[HSE06] Ge₃Sb₂SeS₂Te₃ (#8) (remark: doubtful: it includes the strain energy of another functional's geometry): alloy formation enthalpy from the Cm parent compounds Ge₃Sb₂Se₃Te₃ and Ge₃Sb₂S₃Te₃ = -3.108 meV/atom